TiNbMnRu in F-43m, (110) surface, 4.3 Å film; DFT-LDA; total magnetic moment per atom 0.48 μB/atom